At the r²SCAN level, La2CuTiO6 in P21/c shows a magnetic moment of 0.0 μB per atom.

At the r²SCAN+rVV10 level, BaCu2O3 in I41/amd shows a magnetic moment of 0.0 μB per atom.

At the r²SCAN level, NpBC in Cmcm shows a magnetic moment of 0.0 μB per atom.

At the r²SCAN level, LiV3N4 in Pnnm shows a magnetic moment of 0.0 μB per atom.

At the r²SCAN level, Ti5S8 in C2/m shows a magnetic moment of 0.0 μB per atom.

At the r²SCAN+D4 level, (C3N3Cl3)(CCl4)3 in R3m shows a magnetic moment of 0.0 μB per atom.

At the HSE level, CsNbF6 in Fm-3m shows a magnetic moment of 0.0 μB per atom.

According to r²SCAN+rVV10, La6PdI10 in P-3m1 (remark: the magnetic order is undecided) has a magnetic moment of 0.0 μB per atom.

According to r²SCAN+rVV10, Cu(NO3)2 in Cmce has a magnetic moment of 0.0 μB per atom.

At the r²SCAN+rVV10 level, CdAs2O6 in C2/m shows a magnetic moment of 0.0 μB per atom.

At the GGA-PBE level, CdI3Br in Fddd shows a magnetic moment of 0.0 μB per atom.

At the HSE level, Cs2LiScF6 in Fm-3m shows a magnetic moment of 0.0 μB per atom.

According to GGA-PBEsol, TiV5As2 in P-4m2 has a magnetic moment of 0.0 μB per atom.

According to r²SCAN, Mg2FeGeO6 in Cc has a magnetic moment of 0.0 μB per atom.

At the r²SCAN level, Ca2NbWO6 in P21/c shows a magnetic moment of 0.0 μB per atom.

At the r²SCAN level, Lu3PdAl5 in P-62m shows a magnetic moment of 0.0 μB per atom.